Computed values

DFT (r2SCAN) predicts that fcc Rh Σ5 (310)[001] symmetric tilt grain boundary with Co segregant (substituting for Rh, 1.09 solute atoms per nm²) has a shortest Co–Rh interatomic distance of 2.39 angstrom, a Bader charge qB of the Co impurity of 0.46 e, a solute-induced expansion normal to the boundary (relative to the clean boundary) of -0.03 angstrom and a magnetic moment of the Co impurity of 2.13 μ_B.